Computed values

LaZn/GaN(0001) interface
functional: r2SCAN with HSE06 band edges
remark: this method failed its lab check
n-type barrier height: 0.87 eV
p-type barrier height: 2.28 eV

HfB12(110) [Fm-3m]/Cu2O(110) [Pn-3m] interface
functional: r2SCAN+rVV10 with HSE06 band edges
remark: this method failed a lab check: a barrier's change between two metals on one substrate
n-type barrier height: 1.14 eV
p-type barrier height: 0.82 eV

TaNi2/Si(111) interface
functional: r2SCAN with HSE06 band edges
remark: this method failed its lab check
n-type barrier height: 0.53 eV
p-type barrier height: 0.58 eV

Pd2Si/InAs(001) interface
functional: r2SCAN with HSE06 band edges
remark: this method failed a lab check: a barrier's change between two contacts on one III–V crystal; this method failed a lab check: a barrier's change between two nitrides or other such compounds on Si or Ge
n-type barrier height: -0.40 eV
p-type barrier height: 0.65 eV

α-FeSi2 on Ga2AsSb(110)
functional: r2SCAN with HSE06 band edges
remark: this method failed a lab check: a barrier's change between two contacts on one III–V crystal; this method failed a lab check: a barrier's change between two nitrides or other such compounds on Si or Ge
n-type barrier height: 0.29 eV
p-type barrier height: 0.12 eV

AuAl2/Ge(111) interface
functional: r2SCAN with HSE06 band edges
remark: this method failed its lab check
n-type barrier height: 0.51 eV
p-type barrier height: 0.15 eV

P4/mmm CoPt(101) on Pn-3m SiC2N4(111)
functional: r2SCAN+rVV10 with HSE06 band edges
remark: this method failed a lab check: a barrier's change between two metals on one substrate
n-type barrier height: 2.91 eV
p-type barrier height: 2.66 eV

GaN with a Ti0.8Ba0.2O1.8 overlayer
functional: r2SCAN with hybrid band edges
remark: a learned potential made the glass; this method failed a lab check: barrier for electrons
conduction band offset of Ti0.8Ba0.2O1.8 with respect to GaN: 1.053 eV

C in place of Si at the interface of ZrSi2(010) on Si(001), 1.69×10¹⁴ per cm²
functional: DFT-HSE06
remark: another sort of site lies lower; a lone dopant may differ; an idealized interface; the same calculation in r2SCAN failed its lab check
n-type SBH: 0.51 eV
p-type SBH: 0.64 eV

film of Pt3Sn(111) on CaSnO3(001)
functional: r2SCAN+rVV10 with HSE06 band edges
n-type barrier height: 1.33 eV

RuAl(100) [Pm-3m]/Mg2SiO4(100) [Pnma] interface
functional: r2SCAN+rVV10 with HSE06 band edges
remark: this method failed a lab check: a barrier's change between two metals on one substrate
n-type barrier height: 2.95 eV
p-type barrier height: 3.84 eV

La5Si3/Si(111) interface, with Ir segregated at the interface
functional: r2SCAN with HSE06 band edges
remark: this method failed its lab check
n-type barrier height: 0.42 eV
p-type barrier height: 0.70 eV

Zr2Ni/SiGe(110) interface
functional: r2SCAN with HSE06 band edges
remark: this method failed its lab check
n-type barrier height: 0.60 eV
p-type barrier height: 0.43 eV

film of Cr(110) on YOF(0001)
functional: r2SCAN+rVV10 with HSE06 band edges
n-type barrier height: 2.25 eV

LaPt5/GaSb(110) interface
functional: r2SCAN with HSE06 band edges
remark: this method failed its lab check
n-type barrier height: 0.44 eV
p-type barrier height: 0.10 eV

amorphous Sc0.9Sn0.1O1.55 on monolayer WS2
functional: r2SCAN with hybrid band edges
remark: a learned potential made the glass; this method failed its lab check
conduction band offset of Sc0.9Sn0.1O1.55 with respect to WS2: 2.176 eV
valence band offset of WS2 with respect to Sc0.9Sn0.1O1.55: 1.15 eV